Calculated properties

cubic Cs2IBr (space group Fm-3m), start: r²SCAN by GW (G₀W₀@r2SCAN) => computed E_gap 6.81 eV
orthorhombic HAsO2 (space group Iba2) by r²SCAN => total magnetic moment per atom 0.00 μ_B/atom
Lu2MgSe4 (space group Fd-3m) by HSE => computed min. direct gap 2.27 eV
Ba3W2O9 (space group R-3c) by r²SCAN => total magnetic moment per atom 0.00 μ_B/atom
orthorhombic Ba2Br4·H2O (space group Pmm2) by r²SCAN => total magnetic moment per atom 0.00 μ_B/atom
aluminum-doped 4H-SiC with a doping concentration of 10^20.2 cm⁻³, annealed at 1200 °C after growth at 2000 °C, an anion share of 1 and a hydrogen pressure of 10^−1 bar by VASP (PBEsol with hybrid band edges) (remark: hydrogen from H2 or its compound with the anion, whichever gives it the lower chemical potential) => log₁₀(p/cm⁻³) 17.78, acceptor energy level 0.354 eV, log₁₀ of the charge carried by compensating defects in e per cm³ 18.01, dopant chemical potential relative to saturation 0.0679 eV
orthorhombic ThAuAs(102) (space group Pnma) by r2SCAN+rVV10 => vacuum work function 3.98 eV
orthorhombic RhInSn(010) (space group Fmmm) by RPBE => RPBE molecular adsorption energy of O2 -0.83 eV, DFT-RPBE energy of side-by-side O2 dissociation products -3.47 eV
Ce(NH2)N (space group P21), (210) surface by r2SCAN+rVV10 => specific surface energy 0.71 J m⁻²
Li-doped ZnSe (10^18 cm⁻³) grown at 1000 °C with an anion share of 1 by HSE (33% exact exchange) defect energies with mass action => log₁₀(p/cm⁻³) 17.72, log10 of the solid solubility limit in atoms/cm³ 20.42, dopant chemical potential relative to saturation -0.624 eV
Fe5S12 (space group C2/m), (100) surface, no spin by r2SCAN+rVV10 => specific surface energy 0.65 J m⁻²
trigonal TiTeS (space group P3m1) by rev-vdW-DF2 => total magnetic moment per atom 0.00 μ_B/atom
crystal of CuAlO2 with magnesium doping of 10^20.1 per cm³, thermally annealed at 500 °C following 500 °C growth at anion share 1 and copper share 0.5 under hydrogen at 10^−2 bar by our DFT code (r2SCAN) (remark: hydrogen from H2 or its compound with the anion, whichever gives it the lower chemical potential; an upper limit) => log₁₀ of the charge carried by compensating defects in e per cm³ 12
hexagonal NdAsO4 (space group P6222) by r²SCAN => ΔE_f -2.51 eV/atom
orthorhombic Ga2Al3Ge3Te4 (space group Pmn21) by optB86b-vdW => total magnetic moment per atom 0.00 μ_B/atom
HgBeO2 (space group P42/mmc) by r2SCAN+rVV10 => atomic volume 11.9 A^3/atom